{"compound": "α-cristobalite SiO2(101) with 4.9 F per nm²", "system": "ligand transfer F* + HCl → Cl* + HF, which hands Cl to a top Si atom (originally bonded to 3 O and 1 F), 1.63 nm² cell", "method": "ωB97M-V//r2SCAN+rVV10 with a CCSD(T) cluster correction", "remark": "r2SCAN+rVV10 missed its lab check on barriers", "reaction barrier with respect to the adsorbed reactant [eV]": 2.08, "apparent activation barrier relative to the separated reactants [eV]": 1.89, "reverse barrier from the adsorbed products [eV]": 1.54, "overall barrier including desorption (largest rise from any state to a later one) [eV]": 2.08}
{"compound": "gas-phase reaction V(vinyl)Cl3 → VCl3 + vinyl", "method": "PBE0-D3(BJ)", "d(V-C) to the leaving ligand in the reactant [Å]": 1.957, "sum of Wiberg-Mayer bond orders to the leaving ligand": 0.95, "relaxed force constant of the bond that breaks [N/m]": 246, "q_Bader(leaving ligand) in the reactant [e]": -0.26, "vertical electronic dissociation energy (unrelaxed fragments) [kJ mol⁻¹]": 243}
{"compound": "transition state of the gas-phase reaction CoCp(CO)2 + SiCl(OSiH3)3 → CoCl(CO)2 + Si(OSiH3)3(cyclo[CHCHCHCHCH])", "system": "triplet path; second reactant: a molecular model of a chloride; surface modeled: silica", "method": "ωB97X-D3(BJ)", "absolute frequency of the imaginary mode [cm^-1]": 88, "r(Co–Si) for the extra bond linking the two reactants [Å]": 2.46, "Mayer bond order of the extra cobalt–silicon bond connecting the two reactant fragments": 0.37, "overall charge on the first reactant's atoms by Hirshfeld (stockholder) partitioning [e]": 0.36, "total spin population on the atoms of the first reactant": 2.00}
{"compound": "hydroxylated α-Al2O3(0001), with 15.3 bridging OH per nm²", "system": "surface Al atom (bonded to 5 O, and to N of the adsorbate; 0.9 Å below the adsorbate-free surface's top heavy atom) beside the adsorbed product of the step OH* + aniline → NHPh* + H2O, coverage 0.73 per nm²", "method": "HSE06 ΔSCF on r2SCAN+rVV10 geometries", "remark": "the product may have lower forms", "Al 2p3/2 binding energy shift relative to the substrate peak [eV]": -0.32}
{"compound": "molecular H₂ at an interstitial site in a-InGaZnO₄ with a reduced density of 5.24 g/cm³", "method": "HSE06 (relaxed in HSE06)", "remark": "a learned potential made the glass; not checked against measurements", "standard deviation across sites next to voids of the minimum single-hop activation energy for H₂ → M–H + OH (q = 0) [eV]": 0.22, "H₂ migration barrier standard deviation (lowest single hop per site, over sites next to voids, defect charge 0) [eV]": 0.55}
{"compound": "Ru(CH₃C(CH)C(CH₂)CH₃)(CO)₃ adsorbed on the Ru(101̄1) surface", "method": "rev-vdW-DF2", "remark": "some starts fell apart, so it may be short-lived", "net QTAIM charge on the adsorbate [e]": -1.35, "work function shift on adsorption at 1 adsorbate per 1.59 nm² [eV]": -0.07, "wavenumber of the stiffest harmonic adsorbate mode [cm^-1]": 3054}
{"compound": "surface reaction C₂H₅_ads → CH₃_ads + CH₂_ads on TaSi₂(101̄2), Si termination", "method": "r2SCAN+rVV10//rev-vdW-DF2", "remark": "not checked against measurements; the surface itself rearranges", "reaction energy with each species adsorbed separately [eV]": -0.14}
{"compound": "gaseous CrO2(NH2)2", "system": "name: diamidodioxochromium", "method": "ωB97M-V//ωB97X-D3(BJ)", "remark": "a structure keeps a stray imaginary mode; spin-contaminated", "N 2p character of the orbital vacated on vertical ionization [%]": 95, "O 2p character of the orbital vacated on vertical ionization [%]": 4, "rms radius of the hole orbital for vertical ionization [Å]": 1.8}
{"compound": "gaseous ZrHCl2", "system": "name: dichlorohydridozirconium", "method": "PBE0-D3(BJ)//ωB97X-D3(BJ)", "remark": "not checked against measurements", "first vertical ionization energy [eV]": 8.00, "ionization energy (adiabatic) [eV]": 7.61, "vertical electron affinity [eV]": 1.08}
{"compound": "gaseous CoBr(CO)⁺", "system": "quartet, cation of: bromo(carbonyl)cobalt", "method": "ωB97X-D3(BJ)", "energy of zero-point vibrations [eV]": 0.228, "lowest vibrational frequency in the harmonic approximation [cm^-1]": 19, "maximum harmonic wavenumber ν̃_max [cm^-1]": 2363}
{"compound": "a-InZnO (In:Zn = 2:1)", "system": "O atom (of a hydroxyl; neighbours Zn at 2.04 Å (which has 4 O), In at 2.21 Å (6 O), In at 2.27 Å (5 O); H at 0.981 Å; 0.98 Å from the defect) at interstitial H (charge +1; as a hydroxyl; nearest metals Zn at 2.4 Å, Zn at 2.5 Å, In at 2.6 Å, In at 2.7 Å and In at 2.9 Å)", "method": "LAK on r2SCAN geometries", "remark": "such values missed their lab check; a learned potential made the glass", "¹⁷O QCC (C_Q) [MHz]": -5.68, "electric-field-gradient (EFG) asymmetry η": 0.08}
{"compound": "wurtzite ZnO with Na on 4.17% of the cation sites and compensating vacancies on 2.08% of the O sites", "system": "stress-free, one quasi-random Zn46Na2O47 cell", "method": "DFT-r2SCAN", "remark": "not checked against measurements", "piezoelectrically stiffened longitudinal sound velocity along the c axis [km/s]": 6.21}
{"compound": "4H-SiC (P63mc) with P on 1.56% of the C sites (7.6×10²⁰ cm⁻³)", "system": "periodic array of neutral dopants, site beside 4 Si (hexagonal), at the undoped r2SCAN lattice, site symmetry 3m, no spin-orbit coupling", "method": "HSE06 on r2SCAN geometries", "remark": "this method missed its lab check; another form is close in energy, and other methods may prefer it", "calculated bandgap shift upon doping, measured between the host-like band edges [eV]": -0.097}
{"compound": "AlN(0001), with three F for every four top Al atoms", "system": "reaction Al* + F* + Sn(acac)2(g) → Al(acac)* + SnF(acac)(g) at a top Al atom (originally bonded to 3 N and 3 F), 1.33 nm² cell", "method": "RPBE//r2SCAN+rVV10", "remark": "not checked against measurements; the polar slab has an unscreened field", "reaction energy ΔE for taking up the ligand [eV]": -1.64}
{"compound": "β-N₄Si₃", "space_group": "P6₃/m, #176", "system": "Pd substitutional on Si, in its lowest form at each charge", "method": "DFT-r2SCAN", "remark": "the spin is unsure; not checked against measurements", "(-/2-) double acceptor level above the valence band [eV]": 2.25, "pressure coefficient of ε(-1/-2) − EV [meV/GPa]": 11, "pressure coefficient of the (-1/-2) transition level relative to the conduction band, as depth below the CBM [meV/GPa]": 3}
{"compound": "rock salt ZnO with Li on 25% of the cation sites and Sc on 25% of the cation sites", "system": "stress-free, one quasi-random Zn24Li12Sc12O48 cell", "method": "DFT (LDA)", "remark": "not checked against measurements", "cell length a [Å]": 4.228}
{"compound": "a-Si:H (10% H, H₁₂Si₁₀₈ cell)", "system": "one Ar atom, at one cell's bottleneck, in a ring of 11 Si atoms, centred 0.77 Å from the nearest atom of the undisturbed glass, closest contact Ar to H 2.27 Å, at the transition state", "method": "r2SCAN+rVV10", "remark": "a learned potential made the glass", "Bader topological charge of Ar [e]": -0.08, "displacement of the most displaced atom of the amorphous host [Å]": 1.54, "ΔE_strain of the amorphous host [eV]": 1.49}
{"compound": "gaseous HfH3Cl", "system": "name: chlorotrihydridohafnium", "method": "ωB97M-V without VV10//ωB97X-D3(BJ)", "remark": "not checked against measurements", "mean static electronic polarizability volume α′ [Å^3]": 8.77}
{"compound": "one Sn atom on free-standing graphene with a divacancy whose 4 rim atoms are each terminated by one H", "method": "r2SCAN+rVV10", "remark": "not checked against measurements", "penetration barrier through the sheet from the landing site [eV]": 2.89}
{"compound": "β-ZrF₄(100) plus one ZrF₄ formula unit", "system": "ligand transfer F* + HCl → Cl* + HF, which hands Cl to the added Zr atom (originally bonded to 6 F), 1.54 nm² cell", "method": "ωB97M-V//r2SCAN+rVV10", "remark": "r2SCAN+rVV10 missed its lab check on barriers; the saddle may be that of another motion", "reaction barrier with respect to the adsorbed reactant [eV]": 0.27, "apparent activation barrier relative to the separated reactants [eV]": -0.20, "reverse barrier from the adsorbed products [eV]": 0.47, "overall barrier including desorption (largest rise from any state to a later one) [eV]": 1.06}
{"compound": "a-InGaZnO (In:Ga:Zn = 2:2:1)", "system": "O atom (bonded to 1 In, 1 Ga and 1 Zn at 1.85 to 2.15 Å), defect-free, quenched sample 4", "method": "HSE06 on r2SCAN geometries", "remark": "such values missed their lab check; a learned potential made the glass", "¹⁷O QCC (C_Q) [MHz]": 4.28}
{"compound": "the gas-phase dissociative electron attachment e⁻ + Pb(OH)4 → Pb(OH)3 + OH⁻", "method": "ωB97M-V//ωB97X-D3(BJ)", "remark": "not checked against measurements", "0 K thermochemical threshold energy [eV]": 0.79}
{"compound": "SiHCl₃* dissociation into SiCl₃* and H* on the Si-terminated (112) surface of tetragonal MoSi₂ with 12.1 preadsorbed O atoms per nm²", "system": "1.24 nm² cell", "method": "rev-vdW-DF2", "remark": "this method missed its lab check on clean surfaces' barriers; the layer has a lower arrangement that the search missed; the surface itself rearranges; may include a further rebuilding of the surface; only an estimate, as no saddle converged", "Ea,app (from the gas-phase reactant) [eV]": 0.41}
{"compound": "free-standing (1̄11) slab of monoclinic (P21/c) HfO₂ with 5 cation layers", "system": "with 4 × (O added as a peroxide) on each face per 44 Å² cell", "method": "r2SCAN+rVV10", "remark": "not checked against measurements", "average surface M–O_3c bond length [Å]": 2.06, "⟨q_Bader⟩ of surface O_3c [e]": -1.28, "average surface M–O_4c bond length [Å]": 2.20, "⟨q_Bader⟩ of surface O_4c [e]": -1.34, "mean bond length of peroxide O bound to 1 cation (at the surface) [Å]": 2.01, "mean Bader charge of peroxide O bound to 1 cation (at the surface) [e]": -0.50}